DFT results

- Ba2LaGeSe5 (space group Cmc21), (100) surface, ending in Ba2LaGeSe5 over Ba2LaGeSe5: r²SCAN+rVV10 tensile surface stress averaged over directions 0.3 N/m
- AuPtTe₃ (space group #11): r²SCAN+rVV10 layer thickness between outermost nuclei 6.49 Å, layer spacing in the crystal 9.22 Å, shortest contact between layers 3.56 Å
- Nb₂Bi₄O₁₁(010) slab (space group #2), terminated by BiO over O, from the bulk band edges: r2SCAN ionization energy 5.72 eV
- 4H-SiC (space group P63mc), Al on Si's site next to C on Si's site: HSE06 binding energy (positive if they attract) (Al_Si(0) + C_Si(0) → Al_Si–C_Si(0)) 0.23 eV, binding energy (positive if they attract) (Al_Si(-1) + C_Si(0) → Al_Si–C_Si(-1)) 0.00 eV